Q: What does r2SCAN give for CsRbGd2O4 (space group Pmmn)?
A: The volumetric mass density is 6.73 g/cc, the formation energy ΔEcp relative to the most competing phases is 3 meV atom⁻¹ and the cohesive energy of the solid is 5.44 eV per atom.

Task: estimate the r2SCAN result for B2CPa (space group I41/amd, No. 141).
Answer: volumetric mass density 9.65 g/cc, formation energy ΔEcp relative to the most competing phases 105 meV atom⁻¹, cohesive energy of the solid 7.11 eV per atom and density of states at the Fermi level 0.49 per eV per atom

Task: estimate the r2SCAN result for FeIn2Ti2 (space group I4/mmm, No. 139).
Answer: volumetric mass density 6.91 g/cc, formation energy ΔEcp relative to the most competing phases 149 meV atom⁻¹, cohesive energy of the solid 3.86 eV per atom and density of states at the Fermi level 0.57 per eV per atom

Task: estimate the r2SCAN result for LiLu2BiO6 (space group P21/c).
Answer: volumetric mass density 8.78 g/cc, formation energy ΔEcp relative to the most competing phases 39 meV atom⁻¹ and cohesive energy of the solid 5.52 eV per atom

Q: What does r2SCAN give for HfPd5Sb2 (space group I4/mmm)?
A: The volumetric mass density is 10.50 g/cc, the cohesive energy of the solid is 4.43 eV per atom and the density of states at the Fermi level is 0.552 per eV per atom.

Task: estimate the r2SCAN result for F15LiTa2Zn2 (space group P2/c, No. 13).
Answer: volumetric mass density 4.88 g/cc, formation energy ΔEcp relative to the most competing phases 33 meV atom⁻¹ and cohesive energy of the solid 4.87 eV per atom

Task: estimate the r2SCAN result for CoFe2Pb (space group Cmcm, No. 63).
Answer: volumetric mass density 10.25 g/cc, formation energy ΔEcp relative to the most competing phases 376 meV atom⁻¹, cohesive energy of the solid 3.97 eV per atom and density of states at the Fermi level 0.38 per eV per atom

Task: estimate the r²SCAN+U result for LiO3V (space group C2/c, No. 15).
Answer: volumetric mass density 2.73 g/cc and formation energy ΔEcp relative to the most competing phases -6 meV atom⁻¹
In experiments on LiO3V (C2/c), the density is 3.0005 g/cm³ (monoclinic).

Q: What does r2SCAN give for Pd2ZnAl (space group I4/mmm)?
A: The volumetric mass density is 9.01 g/cc, the formation energy ΔEcp relative to the most competing phases is 16 meV atom⁻¹, the cohesive energy of the solid is 4.06 eV per atom and the density of states at the Fermi level is 0.35 per eV per atom.

Q: What does r2SCAN give for Na2S8Sn2Zn3 (space group P-4, No. 81)?
A: The volumetric mass density is 3.45 g/cc, the formation energy ΔEcp relative to the most competing phases is 61 meV atom⁻¹ and the cohesive energy of the solid is 3.29 eV per atom.

Task: estimate the r2SCAN result for Co2V (space group P42/mnm, No. 136).
Answer: volumetric mass density 8.20 g/cc, formation energy ΔEcp relative to the most competing phases 76 meV atom⁻¹, cohesive energy of the solid 4.74 eV per atom and density of states at the Fermi level 0.87 per eV per atom

Q: What does r²SCAN+rVV10 give for CdHg2MgSe4 (space group I-42m, No. 121)?
A: The volumetric mass density is 6.32 g/cc, the formation energy ΔEcp relative to the most competing phases is 28 meV atom⁻¹ and the cohesive energy of the solid is 2.58 eV per atom.

Task: estimate the r²SCAN+rVV10 result for K3Mo4Sb3Se3Tc2 (space group Amm2, No. 38).
Answer: volumetric mass density 5.03 g/cc, formation energy ΔEcp relative to the most competing phases 74 meV atom⁻¹ and cohesive energy of the solid 4.27 eV per atom

Q: What does r2SCAN give for RhPt4Ga2 (space group Ibam)?
A: The volumetric mass density is 16.20 g/cc, the formation energy ΔEcp relative to the most competing phases is 88 meV atom⁻¹, the cohesive energy of the solid is 5.25 eV per atom and the density of states at the Fermi level is 0.49 per eV per atom.

Q: What does r²SCAN+rVV10 give for Bi2Ca6S9 (space group P-3m1, No. 164)?
A: The volumetric mass density is 3.86 g/cc, the formation energy ΔEcp relative to the most competing phases is 16 meV atom⁻¹ and the cohesive energy of the solid is 4.58 eV per atom.

Q: What does r²SCAN+rVV10 give for Br2Cs2HfI4 (space group Imm2, No. 44)?
A: The volumetric mass density is 5.03 g/cc, the formation energy ΔEcp relative to the most competing phases is 9 meV atom⁻¹ and the cohesive energy of the solid is 3.50 eV per atom.